DFT results

Crystal  Case  Theory  Remark  r(Ga-Br) at the TS, bond formed [angstrom]  r(P-H) at the TS, bond formed [angstrom]  Br-H separation at the saddle point (bond broken in the reaction) [angstrom]  P–Ga distance at the saddle point, shorter of two bonds broken by the reaction [angstrom]  P-Ga interatomic distance at the saddle point, longer of two bonds the reaction breaks [angstrom]  Lower-bound estimate of the imaginary harmonic frequency at the transition state [cm^-1]
bare (110) facet of GaP  etch step *Ga + *PH2 + HBr(g) → *Ga-Br + PH3(g) (HBr turning PH2 into PH3; once the site has reacted with 2 HBr), 1.25 nm² supercell  r2SCAN+rVV10  the saddle covers only a later part of the step  2.51  1.90  1.62  2.44  3.45  423